Calculations on the surface reaction Rh(CH2CHCH2)3(ads) → Rh(CH2CHCH2)2(ads) + CH2CHCH2(ads) on Rh(111) at an initial CH2CHCH2 coverage of 3.2 nm⁻² (slab cell with a surface area of 1.57 nm²) with optB88-vdW//rev-vdW-DF2 (remark: the same calculation in rev-vdW-DF2 missed its lab check on clean surfaces' barriers; only an estimate, as no saddle converged) yield an intrinsic activation energy of the surface step, from the adsorbed reactant of 1.15 eV and an apparent activation energy relative to the gas-phase reactant of 0.54 eV.

With rev-vdW-DF2, we obtain for CH3OH* → CH3O* + H* on Ir(111) precovered with 3.9 CO/nm² (slab cell with a surface area of 1.03 nm²) (remark: this method missed its lab check on clean surfaces' barriers) an intrinsic activation energy of the surface step, from the adsorbed reactant of 0.73 eV, an E_a of the reverse step, with the products adsorbed apart as the reference of 0.43 eV and a TS energy shift, covered minus clean surface, gas-referenced of 0.15 eV.

With optB88-vdW//rev-vdW-DF2, we obtain for the elementary step HCOOH* ⟶ HCOO* + H* on a Ru(0001) surface precovered with 2,4-dimethylpentadienyl (C7H11) at 1.3 nm⁻² (1.59 nm² cell, dmpd: 2,4-dimethylpentadienyl) (remark: the same calculation in rev-vdW-DF2 missed its lab check on clean surfaces' barriers) an intrinsic activation energy of the surface step, from the adsorbed reactant of 0.20 eV and an E_a of the reverse step, with the products adsorbed apart as the reference of 1.28 eV.

Calculations on the RuF5* → RuF4* + F* step on Al-terminated RuAl(100) at a CH3CH(CH2)CH3 precoverage of 2.8 nm⁻² (slab cell with a surface area of 1.07 nm²) with r2SCAN+rVV10//rev-vdW-DF2 (remark: the same calculation in rev-vdW-DF2 missed its lab check on clean surfaces' barriers; it may split as it lands) yield an intrinsic activation energy of the surface step, from the adsorbed reactant of 0.82 eV.

Calculations on transfer of an H atom from adsorbed Mo((CH3)3CN)2(N(CH3)2)2 to the Mo(321) surface, giving Mo(CH3C(CH2)(CH3)N)((CH3)3CN)(N(CH3)2)2* + H*, with 7.8 O atoms per nm² already adsorbed (slab cell with a surface area of 1.67 nm²) with optB88-vdW//rev-vdW-DF2 (remark: the same calculation in rev-vdW-DF2 missed its lab check on clean surfaces' barriers; the layer rearranges into a higher form than its reference, and a lower one may exist; it may split as it lands) yield an intrinsic activation energy of the surface step, from the adsorbed reactant of 0.86 eV.

Calculations on the elementary step *CH3N(CH3)CH2C(CH2)O → *CH3N(CH3)CHC(CH2)O + *H on the Ni/Si-terminated (010) facet of NiSi in the cell setting with b < a < c with RPBE//rev-vdW-DF2 yield an intrinsic activation energy of the surface step, from the adsorbed reactant of 0.37 eV.

With rev-vdW-DF2, we obtain for the reaction Co(acac)3* → Co(CH3C(O)CHC(CH2)O)(acac)2* + H* on Si-terminated CoSi2(111) precovered with 4.0 I per nm² (1.49 nm² cell, acac: acetylacetonate) (remark: this method missed its lab check on clean surfaces' barriers) an intrinsic activation energy of the surface step, from the adsorbed reactant of 1.61 eV and an apparent activation energy relative to the gas-phase reactant of 0.60 eV.

With optB88-vdW//rev-vdW-DF2, we obtain for the reaction Al(iPr-amd)Cl2* → AlCl2* + iPr-amd* on Al-terminated NiAl(100) (iPr-amd: N,N'-diisopropylacetamidinate) (remark: the same calculation in rev-vdW-DF2 missed its lab check; the barrier may be far too high, as the path may not begin at the reactant's lowest pose) an intrinsic activation energy of the surface step, from the adsorbed reactant of 0.52 eV and an apparent activation energy relative to the gas-phase reactant of -2.25 eV.

Calculations on the decomposition SiF2CH3* → CH3* + SiF2* on MoSi2(110) (tetragonal, Mo/Si-terminated) with rev-vdW-DF2 (remark: this method missed its lab check) yield an intrinsic activation energy of the surface step, from the adsorbed reactant of 0.93 eV.